First-principles data

Formula, Symmetry, System, Method, Lattice constant a [Å], Cell parameter along the c axis [Å], D_calc [g/cc], Mean distance to the closest neighbouring atom [Å]
tetragonal ordered Zr0.6Hf0.4O2, "I4/mmm, #139", pressure: 1.5 GPa, GGA-PBE, 3.599, 25.45, 7.968, 2.200